Within LAK with a full core hole on r2SCAN geometries, an O atom (neighbours Ga at 1.81 Å (which has 4 O), Zn at 1.89 Å (3 O), In at 2.08 Å (5 O)) in amorphous InGaZnO4 of low density (5.24 g/cm³) (defect-free, quenched sample 4, 1 eV broadening, energy scale calibrated to ZnO's measured peak) (remark: such values missed their lab check; a learned potential made the glass) is found to have an onset of the O K-edge absorption (where the cross-section reaches 0.25 Mb) of 532.37 eV, a centroid of the O K-edge absorption (over 528 to 548 eV) of 538.14 eV, a peak energy of the O K-edge absorption (1st of 3 peaks) of 533.6 eV, a peak energy of the O K-edge absorption (2nd of 3 peaks) of 535.2 eV and a peak energy of the O K-edge absorption (3rd of 3 peaks) of 537.1 eV.